Simulation summary

Ta$_{5}$W$_{4}$Mo intermetallic [#123] by EAM (force field) → min. optical phonon freq. at Γ (imag. as negative) 50.23 cm⁻¹
ZrTiAg [P4/nmm] by SevenNet-l3i5 (machine-learned potential) → min. optical phonon freq. at Γ (imag. as negative) 74.28 cm⁻¹